Within GW (G0W0@r²SCAN), Cu_Mg in orthorhombic MgLa2O4 (Cmce, no. 64) (sublattice concentration 1/4) is found to have a calculated largest gap near E_F of 3.853 eV and a calculated HOMO-LUMO energy gap ΔE_HL of 3.853 eV.